First-principles data

## α-cristobalite SiO2(101) surface with a coverage of 4.9 Cl/nm², etch step (*O)2SiCl2 + HCl(g) + H2O(g) → (*O)SiCl3 + *OH + H2O(g) (HCl breaking the Si-O back bond, with H2O as the proton's relay; once the site has reacted with 1 HCl), simulation cell of 1.63 nm²
HSE06-D3(BJ)//r²SCAN+rVV10 with a ωB97M-V cluster correction results
remark: not checked against measurements; a better way to the gas may need less
desorption energy of the gaseous product: 0.51 eV